Crystal; System; Functional; Remark; Fermi level above the amorphous Al₂O₃ VBM at which charge states +1 and 0 have equal formation energy [eV]
interstitial H near the interface of amorphous Al2O3 on amorphous SiO2; 3.5 Å into the amorphous SiO2 from interface 2, bonded to 1 O at charge +1, bonded to 2 Al at charge -1; TASK; "one site in one model; a metastable level in HSE06; not converged with the cell's size; its depth differs with its charge; the same calculation in HSE06 missed its lab check"; 4.13